{"compound": "monoclinic PdAg2O3", "space_group": "C2/m", "method": "AMSET without the carriers' screening of phonons (r²SCAN's bands fitted to HSE06's, with spin-orbit coupling)", "fraction of electron scattering due to polar phonons in the pure crystal at 900 K [%]": 85, "AMSET n-type PF_best/PF_worst at 900 K and the optimal doping for the best axis": 1.4, "(S²σ)_max along the best-performing axis (n-type, T = 900 K, AMSET) [μW/(cm K²)]": 30.2, "electron conductivity σn at 900 K (10¹⁹ electrons/cm³, AMSET) [S/cm]": 25, "electron mobility at n = 10¹⁹ cm⁻³ and 900 K (AMSET) [cm²/Vs]": 15}
{"compound": "monoclinic InAu3O6", "space_group": "C2/m", "method": "AMSET without the carriers' screening of phonons (r²SCAN's bands fitted to HSE06's, with spin-orbit coupling)", "fraction of electron scattering due to polar phonons in the pure crystal at 900 K [%]": 90, "AMSET n-type PF_best/PF_worst at 900 K and the optimal doping for the best axis": 29.4, "(S²σ)_max along the best-performing axis (n-type, T = 900 K, AMSET) [μW/(cm K²)]": 14.6, "electron conductivity σn at 900 K (10¹⁹ electrons/cm³, AMSET) [S/cm]": 7, "electron mobility at n = 10¹⁹ cm⁻³ and 900 K (AMSET) [cm²/Vs]": 5}
{"compound": "triclinic MoLiO2", "space_group": "P-1", "method": "AMSET without the carriers' screening of phonons (r²SCAN's bands fitted to HSE06's, with spin-orbit coupling)", "fraction of electron scattering due to polar phonons in the pure crystal at 900 K [%]": 96, "AMSET n-type PF_best/PF_worst at 900 K and the optimal doping for the best axis": 126.4, "(S²σ)_max along the best-performing axis (n-type, T = 900 K, AMSET) [μW/(cm K²)]": 41.0, "electron conductivity σn at 900 K (10¹⁹ electrons/cm³, AMSET) [S/cm]": 6, "electron mobility at n = 10¹⁹ cm⁻³ and 900 K (AMSET) [cm²/Vs]": 4}
{"compound": "hexagonal Bi2SnMg4Ca", "space_group": "P63/mmc", "method": "AMSET without the carriers' screening of phonons (r²SCAN's bands fitted to HSE06's, with spin-orbit coupling)", "fraction of electron scattering due to polar phonons in the pure crystal at 900 K [%]": 91, "AMSET n-type PF_best/PF_worst at 900 K and the optimal doping for the best axis": 2.4, "(S²σ)_max along the best-performing axis (n-type, T = 900 K, AMSET) [μW/(cm K²)]": 48.8, "electron conductivity σn at 900 K (10¹⁹ electrons/cm³, AMSET) [S/cm]": 94, "electron mobility at n = 10¹⁹ cm⁻³ and 900 K (AMSET) [cm²/Vs]": 43}
{"compound": "Na2InAlSn4", "space_group": "P21", "system": "temperature: 900, bands: hse06, carriers: electrons, doping: 19", "method": "AMSET without the carriers' screening of phonons (r²SCAN's bands fitted to HSE06's, with spin-orbit coupling)", "fraction of electron scattering due to polar phonons in the pure crystal at 900 K [%]": 87, "inverse electron lifetime due to polar phonons in the impurity-free crystal at 900 K [per ps]": 38.0, "electron conductivity σn at 900 K (10¹⁹ electrons/cm³, AMSET) [S/cm]": 212, "n-type Seebeck coefficient S (10¹⁹ cm⁻³, 900 K, AMSET) [μV K⁻¹]": -362}